Simulation summary

crystal; symmetry; case; functional; remark; result
TiSiC2; Cm; +1.6% biaxial strain in the (001) plane; DFT-PBE; -; "longest C bond length in the first coordination shell 2.109 angstrom; (001) out-of-plane strain -1.181 %"
GeSi2O6; #21; ε_[001] = +3%, uniaxial; PET-OMAD-S+D3(BJ) (machine-learned potential); -; "strain energy E_s 3.055 meV per atom; uniaxial stress (+ tensile, − compressive) 2.355 GPa"
magnesium tin lead bromide (MgSnPbBr6); #149; at a pressure of 2 GPa; DFT-PBEsol; -; calculated E_g^dir 1.833 eV
FeAsCl; #31; -; DFT-PBE; doubtful: it includes the strain energy of another functional's geometry; formation energy from the elements -0.24 eV per atom
Li2InV; P63/mmc; at 2 GPa; DFT-PBE; -; "density of states within about 0.2 eV of the Fermi energy 0.742 states/eV per atom; spin polarization near the Fermi level 37.57 %; maximum local spin moment 3.435 μB"
ZnAl2P2I2; #160; at a pressure of 3 GPa; DFT (LDA); -; average volume per atom 23.5 A^3/atom
InBSbAs; #160; -; vdW-DF-C09; -; Fermi-level density of states 0.348 states/eV per atom
tin tungsten oxide (SnWO5); #107; at a pressure of 3 GPa; DFT (r2SCAN); -; calculated E_g^dir 2.889 eV